DFT results

Substitutional vanadium on the Sb site in antimonselite (Sb2Se3) (on the 4c site with 5 Se neighbours at a mean 2.84 Å) was studied in r2SCAN+rVV10, where its Bader charge of the V atom in charge state +2 equals 1.46 e, its Bader charge of the V atom in charge state +1 equals 1.42 e, its Bader charge of the V atom in charge state 0 equals 1.37 e and its Bader charge of the V atom in charge state -1 equals 1.22 e.